{"formula": "gaseous HiPr-amd⁺", "case": "doublet, cation of: N,N'-diisopropylacetamidine", "xc": "ωB97X-D3(BJ)", "lowest Hirshfeld spin population on one CH3 group": 0.01, "highest Hirshfeld spin population on one CH3 group": 0.06, "Hirshfeld spin population on the C atom that bears no H": 0.04, "Hirshfeld spin population on the N atom that bears no H": 0.68, "Hirshfeld spin population on each CH group": 0.04, "Hirshfeld spin population on the NH group": 0.07}
{"formula": "CdZr", "sg": "P4/nmm", "xc": "r²SCAN", "lattice constant a [Å]": 3.142, "lattice constant c [Å]": 8.847, "lab value": "a = 3.124, c = 8.75 Å (B11)"}
{"formula": "beta-Ga2O3", "case": "Ge–vacancy defect pair (Ge_Ga–V_Ga), charge -1, spin 1/2, on the Ga site with 4 O at a mean 1.84 Å and the Ga site with 4 O at a mean 1.84 Å, about Cs symmetry, nucleus: O with 4 Ga at 1.87 to 2.12 Å, 2.56 Å from the atom with the most spin, mean of 2 alike", "xc": "r2SCAN on HSE06 geometries", "remark": "this charge is never the stable one", "quadrupole coupling eQVzz/h of ¹⁷O [MHz]": -2.25, "net spin on the atom (in its Voronoi cell) [electrons]": 0.046}
{"formula": "normal-density amorphous SiO2 generated by bond switching", "case": "one He atom", "xc": "transition-state theory on PBE0-D3(BJ) on r2SCAN+rVV10 geometries", "remark": "the same calculation in r2SCAN+rVV10 missed its lab check on average over such films; the glass is a bond-switching model; uncertain by an order of magnitude or more; this model of silica is too open, and so too permeable", "log10 of the permeability in mol/(m s Pa) (dilute gas, 25 °C, median over 5 cells)": -15.1, "log10 of the permeability in mol/(m s Pa) (dilute gas, 200 °C, median over 5 cells)": -14.3, "log10 of the permeability in mol/(m s Pa) (dilute gas, 400 °C, median over 5 cells)": -13.9, "log10 of the permeability in mol/(m s Pa) (dilute gas, 900 °C, median over 5 cells)": -13.5}
{"formula": "OH-terminated amorphous Al2O3 (7.2 OH nm⁻²)", "case": "(1,3-cyclohexadiene)(p-cymene)ruthenium adsorbed, cell footprint 1.11 nm²", "xc": "ωB97M-V//r2SCAN+rVV10", "remark": "not checked against measurements; includes a surface proton's move; one patch of a glass that a learned potential made; the slab has a lower form", "molecular adsorption energy (negative if bound) [eV]": -1.41}
{"formula": "AlH2F* on Al/Rh-terminated RhAl(110)", "xc": "rev-vdW-DF2", "remark": "this method missed its lab check on binding energies", "harmonic free energy of adsorption at 10 Pa (200 °C) [eV]": -1.91, "harmonic free energy of adsorption at 10 Pa (300 °C) [eV]": -1.67, "harmonic free energy of adsorption at 10 Pa (400 °C) [eV]": -1.44}
{"formula": "gaseous Rh(O2CH)3", "case": "name: tris(formato)rhodium", "xc": "ωB97M-V//ωB97X-D3(BJ)", "ground-state spin multiplicity": 1}
{"formula": "gas-phase dissociative electron attachment e⁻ + InH3(SMe2) → InH2(SMe2)⁻ + H", "xc": "CCSD(T)//ωB97X-D3(BJ)", "remark": "not checked against measurements", "thermochemical threshold energy at 0 K [eV]": 2.00}
{"formula": "SiMe3(NMe2) adsorbed on hydroxylated monoclinic HfO2(-111), with 2.3 terminal OH and 2.3 bridging OH per nm²", "case": "molecular adsorption, coverage 0.76 nm⁻²", "xc": "HSE06-D3//r2SCAN+rVV10", "remark": "not checked against measurements", "adsorption energy (negative if bound) [eV]": -1.32}
{"formula": "aqueous half-reaction [Co(NH3)3(H2O)3]³⁺ + e⁻ ⇌ [Co(NH3)3(H2O)3]²⁺", "xc": "ωB97M-V/C-PCM//B3LYP-D4 with no outer waters and a literature proton hydration energy", "remark": "the same calculation in ωB97M-V/SMD missed its lab check; a species may have a lower form", "standard reduction potential vs SHE [V]": 2.06}
{"formula": "gas-phase ion-pair formation e⁻ + SiMeI2 → SiMeI⁺ + I⁻ + e⁻", "xc": "CCSD(T)//ωB97X-D3(BJ)", "remark": "not checked against measurements", "thermochemical threshold energy at 0 K [eV]": 7.21}
{"formula": "amorphous 1:1:2 indium-gallium-zinc oxide", "case": "In atom (with a share of the trapped electrons; neighbours O at 2.14, 2.15, 2.29 and 2.31 Å; nearest metal In at 2.80 Å; 5.02 Å from the defect) at interstitial H (charge -1; as a hydroxyl; nearest metals Ga at 2.4 Å, In at 2.6 Å, Zn at 2.9 Å, Ga at 3.1 Å and Ga at 3.3 Å)", "xc": "HSE06 ΔSCF on r2SCAN geometries", "remark": "not checked against measurements; a learned potential made the glass; metals trap two of the electrons, and in HSE06 such forms are almost never as stable as charge +1; includes a lasting rearrangement of the glass; without the cell's charged background, about 0.2 eV higher per unit of positive charge", "core-level In 3d binding-energy shift (relative to its element's mean in the defect-free film) [eV]": -0.35}
{"formula": "electron-induced dipolar dissociation (DD) of an isolated Ru(NH3) molecule into [NH3]⁺ and Ru⁻", "xc": "r2SCAN-D4//ωB97X-D3(BJ)", "remark": "not checked against measurements; a ground state's spin is unsure; an atom's spin-orbit lowering may be too small", "thermochemical threshold energy at 0 K [eV]": 9.54}
{"formula": "an SnS-type monolayer of GeSe", "case": "at +4% strain along the zigzag axis with the other axis held, relaxed from a polar start", "xc": "HSE06 on r2SCAN+rVV10 geometries", "remark": "not checked against measurements", "calculated band gap [eV]": 2.08}
{"formula": "MnCl(CO)2⁺ + CO + 2e⁻ channel in electron ionization of gas-phase MnCl(CO)3", "xc": "PBE0-D3(BJ)//ωB97X-D3(BJ)", "remark": "not checked against measurements", "thermochemical threshold energy at 0 K [eV]": 7.95}
{"formula": "reaction HCOOH* + Cl* → HCOO* + HCl* on the Ir(111) surface", "xc": "RPBE//rev-vdW-DF2", "remark": "not checked against measurements", "reaction energy (each species adsorbed separately) [eV]": 0.53}
{"formula": "splitting of chemisorbed CH3N into adsorbed CH3 and a nitrogen adatom on Al-terminated RuAl(100)", "xc": "optB88-vdW//rev-vdW-DF2", "remark": "the same calculation in rev-vdW-DF2 missed its lab check", "activation barrier from the adsorbed reactant [eV]": 1.76}
{"formula": "gas-phase dissociative ionization e⁻ + SiH3(OPh) → SiH3 + OPh⁺ + 2 e⁻", "xc": "CCSD(T)//ωB97X-D3(BJ)", "remark": "not checked against measurements", "thermochemical threshold energy at 0 K [eV]": 12.52}
{"formula": "GeF2⁻ + O dissociation channel of electron attachment to an isolated GeOF2 molecule", "xc": "B2GP-PLYP-D3(BJ)//ωB97X-D3(BJ)", "remark": "not checked against measurements", "thermochemical threshold energy at 0 K [eV]": 2.22}
{"formula": "clean Ru(0001) surface", "case": "reaction Hf(NEtMe)4 → Hf(NEtMe)3* + NEtMe* (Hf(NEtMe)4 = tetrakis(ethylmethylamido)hafnium) at a full inhibitor layer of ethanol (bound by EtOH → C2H5O* + ½ H2; 5.7 per nm²), cell footprint 1.57 nm²", "xc": "rev-vdW-DF2//r2SCAN+rVV10", "remark": "not checked against measurements; a product has no bond to the surface, and might desorb; includes a rearrangement of the surface; the inhibitors move aside, over an unknown barrier", "reaction energy (from the separated reactants to the adsorbed products) [eV]": -0.32}
{"formula": "added Si atom in a-W4N", "case": "seeded in the largest open-volume sites and relaxed, site-averaged", "xc": "r²SCAN", "remark": "a learned potential made the glass", "Bader charge of Si (at rest) [e]": 0.38, "Bader volume of Si (at rest) [Å³]": 11.0, "magnetic moment of Si (at rest) [μB]": 0.0, "distance from Si to its nearest atom (at rest) [Å]": 1.95}
{"formula": "amorphous In2O3", "case": "O atom (neighbours In at 2.07 Å (which has 5 O), In at 2.14 Å (5 O), In at 2.18 Å (5 O), In at 2.33 Å (6 O)), defect-free, quenched sample 4, 1 eV broadening, energy scale calibrated to ZnO's measured peak", "xc": "LAK with a full core hole on r2SCAN geometries", "remark": "not checked against measurements; a learned potential made the glass", "peak cross-section of the O K-edge absorption (1st of 2 peaks) [Mb]": 0.99, "peak cross-section of the O K-edge absorption (2nd of 2 peaks) [Mb]": 0.88}
{"formula": "gas-phase dissociative electron attachment e⁻ + SnMe2 → SnMe + CH3⁻", "xc": "ωB97M-V//ωB97X-D3(BJ)", "remark": "not checked against measurements", "thermochemical threshold energy at 0 K [eV]": 2.31}
{"formula": "Ruddlesden-Popper Sr2TiO4", "case": "(001) film clamped to the lattice of LaNiO3, space group I4/mmm, the ideal Ruddlesden-Popper cell's axes a ≤ b", "xc": "LDA", "remark": "the same calculation in r2SCAN+rVV10 missed its lab check; r2SCAN+rVV10 missed a lab check of how strain shifts anatase's soft mode", "soft-mode frequency along a [cm-1]": 175, "soft-mode frequency along b [cm-1]": 175, "soft-mode frequency along c [cm-1]": 221, "soft-mode share of the ionic permittivity along a": 0.41, "soft-mode share of the ionic permittivity along b": 0.41, "soft-mode share of the ionic permittivity along c": 0.35}